formula & symmetry & case & method & remark & substitution energy [eV] \\
\hline
Hg2STe & P-4m2, tetragonal & Cl dopant on a Te site, 1/8 substitution & BLYP & doubtful: it includes the strain energy of another functional's geometry & -0.55 \\